crystal & space group & case & theory & result \\
\hline
Sr$_4$Ti$_5$Si$_4$O$_{22}$ & C2/m & electrons & HSE06 + spin-orbit coupling & maximum PF/τ at room temperature 5.3 ×10¹⁰ W/(m K² s); maximum PF/τ at 600 K 10 ×10¹⁰ W/(m K² s); maximum PF/τ at 900 K 14 ×10¹⁰ W/(m K² s) \\
Sc2Si3 & Fdd2 & - & r²SCAN & vibrational free energy F$_{vib}$ at T = 50 K 45 meV per atom; vibrational free energy F$_{vib}$ at T = 100 K 44 meV per atom; vibrational free energy F$_{vib}$ at T = 200 K 33 meV per atom; vibrational free energy F$_{vib}$ at T = 298 K 13 meV per atom; vibrational free energy F$_{vib}$ at T = 600 K -90 meV per atom; vibrational free energy F$_{vib}$ at T = 1000 K -284 meV per atom \\
Na5TaO5 & C2/c & - & r²SCAN & Na root mean square displacement (1D RMSD) at 0 K 0.063 Å; Ta root mean square displacement (1D RMSD) at 0 K 0.029 Å; O root mean square displacement (1D RMSD) at 0 K 0.060 Å \\
Zn$_2$Si$_2$SbAs$_3$ & C2 & - & r²SCAN & α$_e$ 0.070; polaron binding energy E$_{pol}$ (electron) 2.4 meV; m*$_{pol}$ (electron) 0.14 mₑ; Fröhlich α (holes) 0.094; polaron binding energy E$_p$ (holes) 3.1 meV; effective longitudinal optical phonon frequency 33 meV \\